We ran DFT-PBEsol on ZrSe2 in Pca21 and found that its calculated band gap is 0.47 eV. In experiments on ZrSe2 (1T, P-3m1), the band gap is 1.1 eV.
We ran DFT-HSE06 on the (110) surface of LiNi2Si in Fm-3m (3.9 Å film) and found that its calculated band gap is 0.00 eV.